{"compound": "TaTi3C2N2", "space_group": "R-3m", "method": "r²SCAN", "Drude plasma energy ħΩ_p [eV]": 6.39, "rms electron group velocity at EF [×10⁵ m/s]": 6.65, "electrical resistivity times electron MFP [×10⁻¹⁶ Ω m²]": 8.44, "minimum unscreened plasma frequency [eV]": 6.37, "max. plasma freq. [eV]": 6.40, "ρλ along the most favorable axis [×10⁻¹⁶ Ω m²]": 8.42}
{"compound": "Sc5Co2Al4", "space_group": "Pbam", "method": "r²SCAN", "Drude plasma energy ħΩ_p [eV]": 2.65, "rms electron group velocity at EF [×10⁵ m/s]": 3.30, "electrical resistivity times electron MFP [×10⁻¹⁶ Ω m²]": 24.4, "minimum unscreened plasma frequency [eV]": 1.68, "max. plasma freq. [eV]": 3.55, "ρλ along the most favorable axis [×10⁻¹⁶ Ω m²]": 15.1}
{"compound": "Ti3AsN", "space_group": "Cmcm", "method": "r²SCAN", "Drude plasma energy ħΩ_p [eV]": 2.77, "rms electron group velocity at EF [×10⁵ m/s]": 2.97, "electrical resistivity times electron MFP [×10⁻¹⁶ Ω m²]": 20.8, "minimum unscreened plasma frequency [eV]": 2.18, "max. plasma freq. [eV]": 3.18, "ρλ along the most favorable axis [×10⁻¹⁶ Ω m²]": 16.4}
{"compound": "BaCaGa", "space_group": "P4/nmm", "method": "r²SCAN", "Drude plasma energy ħΩ_p [eV]": 1.86, "rms electron group velocity at EF [×10⁵ m/s]": 2.09, "electrical resistivity times electron MFP [×10⁻¹⁶ Ω m²]": 33.1, "minimum unscreened plasma frequency [eV]": 1.59, "max. plasma freq. [eV]": 1.98, "ρλ along the most favorable axis [×10⁻¹⁶ Ω m²]": 30.3}